Calculated properties

Task: estimate the a calculation of effective masses (r²SCAN on HSE06+D3's structure, without spin-orbit coupling) result for α-zirconium nitride iodide in Pmmn (remark: or more).
Answer: largest principal value of the conduction-band effective mass tensor 50 m_0

Q: What does r2SCAN meta-GGA give for ScOCl in Pmmn (remark: or more)?
A: The largest principal value of the conduction-band effective mass tensor is 50 m_0.